DFT results

[r²SCAN+rVV10] amorphous Al0.63Si0.32B0.05O0.955N0.47 (remark: a learned potential made the glass): isochoric specific heat capacity from harmonic phonons at 500 K = 1.00 J/g·K, isochoric specific heat capacity from harmonic phonons at 600 K = 1.07 J/g·K
[r²SCAN+rVV10] amorphous 64.9HfO2-15.5Sc2O3-12.8Al2O3-6.8La2O3 (mol%) (remark: a learned potential made the glass): isochoric specific heat capacity from harmonic phonons at 500 K = 0.424 J/g·K, isochoric specific heat capacity from harmonic phonons at 600 K = 0.439 J/g·K